compound	space group	system	theory	result
hexagonal CrRh3	P-6m2	copper-on-rhodium substitution (next to 3 Cr and 9 Rh), substituted fraction x = 1/27	r2SCAN-L	electronic DOS in a window of about ±0.4 eV centered on the Fermi energy 1.149 states/eV per atom
orthorhombic Ni3AgCu4	Pmm2	-	GGA-PBEsol	electronic DOS in a window of about ±0.4 eV centered on the Fermi energy 1.015 states/eV per atom; spin polarization P close to the Fermi level -4.75 %; maximum atom-resolved spin moment 0.069 μB
orthorhombic FeCoB	Ima2	-	MS-PBEl	electronic DOS in a window of about ±0.4 eV centered on the Fermi energy 0.565 states/eV per atom; spin polarization P close to the Fermi level -41.92 %; maximum atom-resolved spin moment 2.385 μB
monoclinic Pd3Bi2S2	C2/m	manganese-on-palladium substitution (site 2 of 3), substituted fraction x = 1/12	r²SCAN	electronic DOS in a window of about ±0.4 eV centered on the Fermi energy 0.318 states/eV per atom; spin polarization P close to the Fermi level -4.48 %; M_tot per cell 3.21 μB; maximum atom-resolved spin moment 3.454 μB